r2SCAN+DMFT at 600 K with a fixed double counting gives tetragonal Ga1 Mn2 Zn1 (I4/mmm) (double counting: fixed, bands: r2scan, kelvin: 600) a magnetic-ion contribution to the states at the poorer edge of the DMFT gap (0 if there is no gap or a wide band sets it) of 0.00 % and a mean long-time local moment on manganese in dynamical mean-field theory of 2.93 μ_B. r2SCAN+DMFT at 600 K with a fixed double counting predicts that hexagonal Co1 In2 La6 (P-62m) (double counting: fixed, bands: r2scan, kelvin: 600) has a magnetic-ion contribution to the states at the poorer edge of the DMFT gap (0 if there is no gap or a wide band sets it) of 0.00 %. r2SCAN+DMFT at 600 K with a fixed double counting gives monoclinic Ga1 O4 Ru1 (P2$_1$/c) (double counting: fixed, bands: r2scan, kelvin: 600) a magnetic-ion contribution to the states at the poorer edge of the DMFT gap (0 if there is no gap or a wide band sets it) of 0.00 %. PBEsol+DMFT at 600 K with a fixed double counting gives Co2MnGe (Fm-3m) a magnetic-ion contribution to the states at the poorer edge of the DMFT gap (0 if there is no gap or a wide band sets it) of 0.00 % and a mean long-time local moment on manganese in dynamical mean-field theory of 3.40 μ_B. PBEsol+DMFT at 600 K with a fixed double counting predicts that tetragonal Al1 Fe5 Mn2 (P4/mmm) (double counting: fixed, bands: pbesol, kelvin: 600) has a magnetic-ion contribution to the states at the poorer edge of the DMFT gap (0 if there is no gap or a wide band sets it) of 0.00 % and a mean long-time local moment on iron in dynamical mean-field theory of 1.32 μ_B.